DFT results

Compound & System & Theory & Remark & IR intensity per cell with the field normal to the surface [km/mol] \\
\hline
OH-terminated α-cristobalite SiO2(101) with 4.9 single Si-OH groups per nm² & band of the bend of OH bonded to Si and Zr (mixed with the Si-O stretch of OH bonded to Si; one mode per cell) at the reacting site before the step Zr-O-H* + Hf(NMe2)4 → Zr-O-Hf(NMe2)3* + HNMe2 (earlier: ZrCl4 binds at O-H and loses Cl as HCl, then H2O replaces the grafted group's Cl with OH, releasing HCl (three times)), A_cell = 1.6 nm² & r2SCAN+rVV10 & not checked against measurements & 8.2 \\
otherwise H-terminated Si(001)-2×1 & band of the rock of GeH3 bonded to Ge (2 modes per cell) at the reacting site after the step Ge2H6(g) → Ge2H5* + H* (at the two atoms of one dimer (bare Si and bare Si)), A_cell = 2.4 nm² & DFT-PBEsol & not checked against measurements; the product may have lower forms & 7.3 \\